Crystal & Space group & System & Theory & Remark & Result \\
\hline
manganese mononitride(110) surface & I4/m & t_film = 10.5 Å & HSE12 & doubtful: it includes the strain energy of another functional's geometry & surface energy 0.96 J/m^2 \\
TiVCrMn(110) surface & F-43m & t_film = 6.2 Å & DFT-r2SCAN & doubtful & electron work function 4.50 eV \\
Mn2Ni5Ge & Pbam & neutral nickel vacancy (site 2 of 3), 32-atom supercell & BEEF-vdW & - & density of states N(E) averaged over approximately EF ± 0.4 eV 0.568 states/eV per atom; spin polarization near the Fermi level -13.29 %; total spin moment ms of the cell 37.59 μ_B; maximum local spin moment 3.537 μ_B \\
MgCdS2 & P-4m2 & neutral Cd vacancy, 32-atom cell, from the pure elements & MACE-MPA-0 (machine-learned potential) & - & E_form 2.97 eV \\
TiZn3 & P6_3/mmc & - & DFT-PBEsol & - & density of states N(E) averaged over approximately EF ± 0.2 eV 0.496 states/eV per atom \\
ordered K0.4Li0.6Br(010) surface & C2/m & t_film = 8.4 Å & HISS & - & computed direct band gap 5.852 eV \\
ordered GeS0.5Te0.5(110) surface & P2_1/m & t_film = 16.4 Å & DFT-PBEsol & - & surface energy 0.36 J/m^2 \\
WMn2Ga(110) surface & Fm-3m & t_film = 4.1 Å & DFT-HSE06 & - & computed energy band gap 0.00 eV \\